Calculated properties

Formula & Symmetry & Case & Functional & Result \\
\hline
orthorhombic ordered Sn0.5Ge0.5O2 & Cmmm, no. 65 & - & LDA & volume 10 Å³ per atom \\
ZrTi2PtSi4 & Pm & - & HSE06 & density of states within about 0.2 eV of the Fermi level 0.243 states/eV per atom \\
monoclinic Ta2NiAs & P21/m, no. 11 & -1% (100) biaxial strain & PBEsol & density of states within about 0.2 eV of the Fermi level 0.502 states/eV per atom; energy relative to the unstrained cell 3.013 meV/atom; mean in-plane stress, positive in tension -3.201 GPa \\
monoclinic In3PAsSb & Pm, no. 6 & - & r2SCAN & volume 30 Å³ per atom \\